First-principles data

With DFT (r2SCAN), we obtain for the (100) face of ordered Mg0.5Cd0.5Ag3 in Pmm2 a surface formation energy of 1.03 J/m2.